Computed values

With RPBE//rev-vdW-DF2, we obtain for *CH₃CHOH → *CH₃CHO + *H over Ru(0001) a forward activation barrier from the adsorbed reactant of 0.77 eV.